{"compound": "CdZn5S3Se3", "space_group": "Cm", "system": "(001) biaxial strain, ε = -1%", "method": "GGA-PBEsol", "maximum distance from Zn to its first-shell neighbors [angstrom]": 2.456, "ε_⊥ (normal to the (001) plane) [%]": 1.023}
{"compound": "MgZnSe2", "space_group": "Cm", "system": "+1.6% biaxial strain in the (100) plane", "method": "r²SCAN", "maximum distance from Zn to its first-shell neighbors [angstrom]": 2.497, "ε_⊥ (normal to the (100) plane) [%]": -1.466}
{"compound": "NiZnSn8", "space_group": "C222", "method": "GGA-PBE", "maximum distance from Zn to its first-shell neighbors [angstrom]": 2.929}
{"compound": "Mg2Zn2S2SeTe", "space_group": "P1", "system": "-2% biaxial strain in the (001) plane", "method": "GGA-PBE", "maximum distance from Zn to its first-shell neighbors [angstrom]": 2.622, "ε_⊥ (normal to the (001) plane) [%]": 1.984}
{"compound": "SnZnO2", "space_group": "Pm", "system": "at a pressure of 8 GPa", "method": "r²SCAN+D3(BJ)", "maximum distance from Zn to its first-shell neighbors [angstrom]": 2.081, "relative change in volume ΔV/V_0 [%]": -10.10}
{"compound": "BeCd4Zn3Te8", "space_group": "Pm", "system": "(100) biaxial strain, ε = +1%", "method": "DFT-LDA", "maximum distance from Zn to its first-shell neighbors [angstrom]": 2.654, "ε_⊥ (normal to the (100) plane) [%]": -0.882}
{"compound": "zeta phase FeZn13", "system": "(001) biaxial strain, ε = +1%", "method": "GGA-PBE", "maximum distance from Zn to its first-shell neighbors [angstrom]": 3.192, "ε_⊥ (normal to the (001) plane) [%]": -0.838}
{"compound": "Be3ZnO4", "space_group": "Amm2", "system": "ε_[010] = +2.25%, uniaxial", "method": "GGA-PBE", "maximum distance from Zn to its first-shell neighbors [angstrom]": 1.973, "mean ε_trans [%]": -0.467}
{"compound": "ordered Cd0.5Zn0.5O", "space_group": "Cm", "system": "(001) biaxial strain, ε = -2%", "method": "GGA-PBEsol", "maximum distance from Zn to its first-shell neighbors [angstrom]": 1.996, "ε_⊥ (normal to the (001) plane) [%]": 2.941}
{"compound": "ZnSnO3", "space_group": "C2/m", "system": "+1.5% uniaxial strain along [001]", "method": "DFT-LDA", "maximum distance from Zn to its first-shell neighbors [angstrom]": 1.987, "mean ε_trans [%]": -0.458}
{"compound": "ordered Mg0.25Cd0.25Zn0.5O", "space_group": "Pm", "system": "(001) biaxial strain, ε = +0.8%", "method": "GGA-PBE", "maximum distance from Zn to its first-shell neighbors [angstrom]": 2.044, "ε_⊥ (normal to the (001) plane) [%]": -0.875}
{"compound": "orthorhombic ZnGeN2", "space_group": "Pna2_1", "system": "(001) biaxial strain, ε = -1.5%", "method": "GGA-PBEsol", "maximum distance from Zn to its first-shell neighbors [angstrom]": 2.019, "ε_⊥ (normal to the (001) plane) [%]": 0.790}
{"compound": "ordered Hg0.2Zn0.8S0.6Se0.4", "space_group": "Cm", "system": "(0001) biaxial strain, ε = +2%", "method": "GGA-PBEsol", "maximum distance from Zn to its first-shell neighbors [angstrom]": 2.448, "ε_⊥ (normal to the (0001) plane) [%]": -1.339}
{"compound": "Mg2Zn2TeSe3", "space_group": "Fmm2", "system": "+1.5% biaxial strain in the (001) plane", "method": "GGA-PBE", "maximum distance from Zn to its first-shell neighbors [angstrom]": 2.668, "ε_⊥ (normal to the (001) plane) [%]": -1.835}
{"compound": "CdZnV2O7", "space_group": "C2", "system": "(001) biaxial strain, ε = +0.75%", "method": "DFT-LDA", "maximum distance from Zn to its first-shell neighbors [angstrom]": 2.129, "ε_⊥ (normal to the (001) plane) [%]": -0.884}
{"compound": "ordered Mg0.25Cd0.25Zn0.5Te", "space_group": "Pm", "system": "(001) biaxial strain, ε = -1.5%", "method": "GGA-PBE", "maximum distance from Zn to its first-shell neighbors [angstrom]": 2.680, "ε_⊥ (normal to the (001) plane) [%]": 1.227}